Calculated properties

[r2SCAN] In2PAs (space group P3m1), +3% biaxial strain in the (0001) plane: volume = 28.3 Å³ per atom
[PBE] 2H-copper indium oxide: bulk modulus = 120 GPa